Calculated properties

* CaCu2Al in R-3m: PET-OMAD-S (machine-learned potential) volume 18.9 Å³/atom
* monoclinic Pb3Si4Ge in Pm: PBEsol speed of sound (longitudinal, polycrystalline) 3.547 km/s, transverse elastic wave velocity in the polycrystal 1.767 km/s, elastic-constant Debye temperature TD 196.9 K
* Ba2SrNa in P4mm: r2SCAN E_f 0.02 eV/atom
* monoclinic Nb2ZnCl6 in C2/m: HSE06+D3(BJ) volume 19.7 Å³/atom
* hexagonal SrHgSi in P6_3/mmc: vdW-DF-cx volume 25.6 Å³/atom
* trigonal Ti2SnSe6 in P-3m1: rVV10 C33 40.78 GPa, C44 9.37 GPa, Voigt-Reuss-Hill Poisson ratio ν_VRH 0.276
* Si3GeSn2 in Imm2: r2SCAN cell length a 4.123 angstrom, unit cell dimension b 4.132 angstrom, unit-cell edge length c 17.69 angstrom, density ρ 4.345 g/cc, ⟨dNN⟩ 2.484 angstrom, average nearest-neighbor distance around Ge (CN = 4) 2.532 angstrom
* hexagonal V4ZnInN2 in P-6m2: r2SCAN phonon contribution to the basal-plane electrical resistivity at 300 K 34.40 uOhm cm, phonon resistivity ρph parallel to c at T = 300 K 69.99 uOhm cm, e-ph coupling constant 0.522, mean free path of electrons at 300 K 2.883 nm
* tetragonal Zr2InAl in P4/mmm, +0.5% biaxial strain parallel to (100): PBEsol (remark: without LO-TO splitting) maximum zone-center phonon frequency (no LO-TO splitting) 304 1/cm
* rhombohedral Sn2Si7C in R3m, -0.75% biaxial strain parallel to (0001): HSE06 density of electronic states g(E) within roughly 0.2 eV on either side of the Fermi level 0.065 states/eV per atom, strain energy Es 1.539 meV per atom, avg. in-plane stress (+ = tension) -1.572 GPa
* monoclinic AuSnIn2 in Pm: PBEsol min. optical phonon freq. at Γ (imag. as negative) 27.16 1/cm
* triclinic In2P2S2Te5Se in P1: SCAN+rVV10 orientationally averaged effective hole mass (harmonic average) 0.646 m_0
* Al4PAs3 in R3m, -1% biaxial strain in the (0001) plane: PBEsol strain energy Es 2.406 meV per atom, avg. in-plane stress (+ = tension) -1.702 GPa
* tetragonal Mn5Pd in P4/mmm: PBEsol (remark: doubtful) bulk modulus B 164 GPa
* monoclinic MgBe2S3 in Cc: r2SCAN E_f -1.32 eV/atom
* B2 RhIn, (110) biaxial strain, ε∥ = +1.6%, ε⊥ = 0: LDA density of electronic states g(E) within roughly 0.2 eV on either side of the Fermi level 0.621 states/eV per atom, ⟨vF⟩ 3.975 10⁵ m/s, strain energy Es 9.841 meV per atom, avg. in-plane stress (+ = tension) 6.029 GPa
* tetragonal Mg2ZrRh4Ge in P4/mmm: PBEsol min. optical phonon freq. at Γ (imag. as negative) 113.4 1/cm, phonon contribution to the basal-plane electrical resistivity at 300 K 16.28 uOhm cm, phonon resistivity ρph parallel to c at T = 300 K 13.74 uOhm cm, e-ph coupling constant 0.155, mean free path of electrons at 300 K 21.05 nm
* Ga2SiS in I-42d: HSE06 min. optical phonon freq. at Γ (imag. as negative) 84.55 1/cm
* hexagonal YPdP in P6_3/mmc, +2% biaxial strain parallel to (0001): HISS (remark: without LO-TO splitting) maximum zone-center phonon frequency (no LO-TO splitting) 280 1/cm
* orthorhombic NbMo3 in Immm: PBEsol (remark: without LO-TO splitting) maximum zone-center phonon frequency (no LO-TO splitting) 269 1/cm
* trigonal Hf3VP4 in P3m1: TM density of electronic states g(E) within roughly 0.2 eV on either side of the Fermi level 0.478 states/eV per atom, spin polarisation near the Fermi level 41.64 %, maximum spin magnetic moment on a single atom 0.779 Bohr magnetons
* orthorhombic Ta4MoW in Cmmm: PET-OMat-S (machine-learned potential) bulk modulus B 209 GPa
* Sr4PbTe3Se2 in Cm: r2SCAN low-frequency dielectric constant 25.3
* hexagonal cesium magnesium triiodide in P6_3/mmc: HSE06 cell length a 8.354 angstrom, unit-cell edge length c 7.069 angstrom, density ρ 4.181 g/cc, ⟨dNN⟩ 3.171 angstrom
* tetragonal LiCd2GaTe4 in I-42m, at a pressure of 6 GPa: r2SCAN min. optical phonon freq. at Γ (imag. as negative) 26.86 1/cm, orientationally averaged electronic relative permittivity εr,∞ 7.123, directionally averaged long-wavelength refractive index 2.669
* cubic TiRuAl2 in Fm-3m, constrained to the TiAgAl2 lattice: r2SCAN+D3(BJ)-ATM density of electronic states g(E) within roughly 0.2 eV on either side of the Fermi level 1.070 states/eV per atom, ⟨vF⟩ 2.501 10⁵ m/s, spin polarisation near the Fermi level 75.20 %, maximum spin magnetic moment on a single atom 0.645 Bohr magnetons
* Pt5GaP in P4/mmm, -4.5% uniaxial strain along [110]: r2SCAN+SOC density of electronic states g(E) within roughly 0.2 eV on either side of the Fermi level 0.200 states/eV per atom, strain energy Es 36.06 meV per atom, uniaxial stress (tension positive) -18.31 GPa
* rhombohedral InCrO2 in R-3m: optB88-vdW net magnetization 0.74 μ_B/atom
* cubic Ba2MnTeO6 in Fm-3m: r2SCAN (remark: not the ground state) min. optical phonon freq. at Γ (imag. as negative) 115.9 1/cm
* tetragonal BeAu2SiSe4 in I-42m: optPBE-vdW E_f -0.19 eV/atom
* monoclinic PtV2S4Se2 in C2/m: r2SCAN+D3(BJ) (remark: without LO-TO splitting) maximum zone-center phonon frequency (no LO-TO splitting) 412 1/cm
* trigonal Mg3ZnSi2O8 in P-3m1: rigid-ion Morse (force field) volume 10.7 Å³/atom